Simulation summary

WC gives Mg₂AgAu [P4/mmm, No. 123] (remark: doubtful: it includes the strain energy of another functional's geometry) an E_mix (ref. MgAu and MgAg, both Pm3̄m) of -6.038 meV atom⁻¹.